Computed values

Q: What does HSE06 on r2SCAN geometries give for an O atom (bonded to 1 In and 2 Ga; to 3 Ga without the defect; 2.56 Å from the defect) at interstitial H (charge -1; as H on metal; nearest metals Ga at 1.5 Å, Zn at 2.3 Å, Ga at 2.5 Å, Ga at 2.9 Å and Zn at 3.0 Å) in InGaZnO₄ in the amorphous phase (remark: such values missed their lab check; a learned potential made the glass; the structure isn't a minimum in HSE06; usually not the lowest form at this charge)?
A: The quadrupole coupling C_Q of ¹⁷O is 5.70 MHz.